HSE predicts that tetragonal BeIn₂SiN₄ (space group I4̄2m) has a calculated least direct gap of 2.51 eV and a calculated band gap with spin-orbit coupling of 2.50 eV.
r²SCAN predicts that Ta₂GaC MAX phase (spin-restricted) has a volume of 14 Å³/atom.
r²SCAN predicts that tetragonal ThGeO₄ (thorium orthogermanate) (space group I4₁/a) has a net magnetic moment of 0.0 μB/atom.
r²SCAN gives Ni3Al7 (space group Im-3m) a calculated band gap of 0.0 eV.